At the r2SCAN level, Ca2YGa4 (Immm) shows an imaginary part of the interband dielectric function at 0.5 eV of 10, an imaginary part of the interband dielectric function at 0.75 eV of 17, an imaginary part of the interband dielectric function at 1 eV of 27, an imaginary part of the interband dielectric function at 1.25 eV of 23, an imaginary part of the interband dielectric function at 1.5 eV of 15 and an imaginary part of the interband dielectric function at 2 eV of 21.